DFT results

CH3 adsorbed on Al-terminated θ-CuAl2(001) precovered with 15.7 Al per nm², slab cell with a surface area of 1.46 nm² by rev-vdW-DF2 => shortest bond from adsorbate C to surface Al 1.98 Å, C-H bond length within the adsorbate 1.10 Å